Formula; Space group; System; Theory; Result
C; Fd-3m; Si on C's site at the perfect 60° dislocation, Burgers vector 1/2⟨110⟩, line along ⟨110⟩, glide plane (111), core structure: glide set, with a 5/7 ring and its core atoms paired along the line, one defect per 10.1 Å of line; DFT-r2SCAN; "d_NN(Si), bulk, q = 0 1.72 Å; Lowdin charge of Si, bulk defect in charge state 0 1.27 e; bulk defect relaxation volume (q = 0) 9.0 Å^3"
GaP; F-43m; Si substituting for P at the Ga core of a 30° Shockley partial, Burgers vector 1/6⟨112⟩, line along ⟨110⟩, glide plane (111), core structure: glide set, with its core atoms paired along the line, one defect per 15.4 Å of line; DFT-r2SCAN; "d_NN(Si) at the dislocation core, q = -1 2.33 Å; Löwdin charge on Si at the dislocation core in charge state -1 -0.08 e; core-centre distance of the minimum-energy site, charge -1 3.3 Å; Voronoi excess volume, before segregation, of its most favourable core site at charge -1 4.5 %"